DFT results

One impact of a neutral 25 eV Kr atom on (100)-oriented silicon with 13.5 × 10¹⁴ fluorine atoms/cm² added to its bare p(2×2) asymmetric-dimer surface (incident along the normal, on a line that passes 0.72 Å from F 1.0 Å above the top and 1.81 Å from Si 0.2 Å below the top, slab at 0 K) was studied in r2SCAN molecular dynamics (remark: not checked against measurements; a longer run might end differently; one trajectory, not a mean), where its number of the slab's bonds left broken (between the atoms that remain, after relaxing) equals 3 and its number of new bonds in the slab (between the atoms that remain, after relaxing) equals 2.
One impact of a neutral 25 eV Ne atom on amorphous Si₃N₄ with NH₂ and NH (rearranged configuration) (incident along the normal, aimed at a point 0.1 Å from the highest Si atom, on a line that passes 0.60 Å from H 0.7 Å above the top and 0.66 Å from N at the top, slab at 0 K) was studied in r2SCAN molecular dynamics (remark: not checked against measurements; a longer run might end differently; one trajectory, not a mean; a learned potential made the glass), where its number of the slab's bonds left broken (between the atoms that remain, after relaxing) equals 2 and its number of new bonds in the slab (between the atoms that remain, after relaxing) equals 2.
Within r2SCAN molecular dynamics, one impact of a neutral 50 eV Ar atom on bare TiN(100) slab (incident at 75° from the normal, on a line that passes 1.63 Å from N at the top and 1.45 Å from Ti 0.2 Å below the top, slab at 0 K) (remark: not checked against measurements; one trajectory, not a mean) is found to have a number of the slab's bonds left broken of 0.00.